{"formula": "AgNiF6", "sg": "P-1", "case": "(110) surface", "xc": "r2SCAN+U+rVV10", "surface energy γ [J m-2]": 0.63}
{"formula": "Mg4W3TeO16", "sg": "P2", "case": "(110) surface", "xc": "DFT-r2SCAN", "surface energy γ [J m-2]": 1.07}